First-principles data

According to MACE-MPA-0 (machine-learned potential), Ga substituting for Mg in perovskite KMgF3 [Pm-3m] (1 in 8) has a substitution energy of 4.4 eV.
At the PET-OMat-S (machine-learned potential) level, a mercury atom occupying an aluminum lattice site (Hg<sub>Al</sub>) (site 2 of 2) in D022 titanium trialuminide (1 in 27) shows a substitution energy of 1.0 eV.